According to transition-state theory on PBEsol with r2SCAN+rVV10's prefactor, a single Cu adatom on the Ru(0001) surface whose outermost layer is one-quarter Ni (remark: not checked against measurements; the added element's arrangement is assumed; only a scale, as the barrier is under 3 kT) has a per-path rate constant for hopping in the lowest-barrier direction at 400 °C of 1.6e+11 s⁻¹.

According to rev-vdW-DF2//r2SCAN+rVV10, the reaction N-H* + Ru(C6H6)(chd) → N-Ru(chd)(C6H6·H)* (Ru(C6H6)(chd) = (benzene)(1,3-cyclohexadiene)ruthenium) on NH₂/NH₃-terminated AlN(0001), with NH₂ on 3/4 and NH₃ on 1/4 of the topmost Al atoms (lateral cell area: 1.00 nm²) (remark: r2SCAN+rVV10 missed its lab check on barriers; a higher saddle may lie on the way; a lower path may exist; the polar slab has an unscreened field) has a transition-state energy relative to the adsorbed state of 3.42 eV and a ΔE‡ relative to the separated reactants of 2.89 eV.